Within PBEsol on rescaled r2SCAN geometries, a neutral N monovacancy (V_N) in N5Ta4 (I4/m) (most stable N vacancy, N chemical potential set to that of the pure element) (remark: not checked against measurements) is found to have a defect formation enthalpy ΔHf of 2.9 eV.